Computed values

Formula; Symmetry; Case; Method; Remark; Result
In4TeSeS2; P3m1, no. 156; -; PBE+D3(BJ); -; elastic tensor component C44 9.92 GPa
K2RbBiCl6; Fm-3m, no. 225; external pressure of 3 GPa; HSE06; -; computed energy gap 4.56 eV
PbPd3Te4; Pmmm, no. 47; -; LDA; -; near-Fermi-level density of states (DOS, window half-width ≈ 0.2 eV) 0.344 states/eV per atom
NiRuAl2; P4/mmm; -; LDA; -; computed energy gap 0.00 eV
W3MoSe6Te2; Pmm2, no. 25; +2% uniaxial deformation along [001], cell otherwise fixed; PBE+D3(BJ); -; "average nearest-neighbor distance ⟨dNN⟩ 2.571 Å; shortest center-to-vertex distance in the W coordination polyhedron 2.540 Å; maximum first-shell bond length around tungsten 2.728 Å"
Ti4CN3; Pm-3m, no. 221; external pressure of 7.5 GPa; PBEsol; -; lowest zone-center optical phonon frequency (negative if imaginary) 287.0 cm-1
Ba2AlTaO6; P4/mmm, no. 123; strained +3.6% in shear between [100] and [001]; PBEsol; doubtful; electron band mass 0.40 m₀
Hf8Al2C3N3; P-3m1; -; MACE-MPA-0 (machine-learned potential); -; volume per atom 14.0 A^3/atom